Within DD-r2SCAN, the F–C complex (Fᵢ–C_{Si}) in α-quartz SiO₂ in P3₂21 (net spin moment: 1 μB for charge -2, 0 μB for charge -3) (remark: it has rearranged away from the named sites; the pair isn't bound at some charges; an unsure charge correction) is found to have a transition level above valence band (-2/-3) of 9.24 eV and a transition level below conduction band (-2/-3) of 1.34 eV.